DFT-HSE06 predicts that C on Si's site next to a vacancy of Si in diamond cubic Si (space group Fd-3m) (in its lowest form at each charge) (remark: it may have changed its form) has a formation enthalpy change of the defect in charge state +1 with uniaxial loading along [110] to -1% strain, preferred orientation, Fermi energy at the valence-band edge of -161 meV.